Simulation summary

Within r²SCAN, Mo1 Ta5 [#123] is found to have a density of states N(E) averaged over approximately E_F ± 0.2 eV of 1.101 states/eV per atom.
Al4 Co2 Cu1 Ru1 [#139] was studied in HSE06, where its density of states N(E) averaged over approximately E_F ± 0.4 eV equals 0.199 states/eV per atom.
A Pb-for-Bi substitution (Pb_Bi) in Bi2 O10 Se3 [#15] (1 in 4) was studied in MS1, where its total spin moment per cell equals 1 μB and its largest local spin magnetic moment μ_spin equals 0.302 μB.
Cr1 Mn1 Ti1 V1 (110) [#99] (10.2 Å film) was studied in SG4, where its density of states N(E) averaged over approximately E_F ± 0.2 eV equals 1.266 states/eV per atom.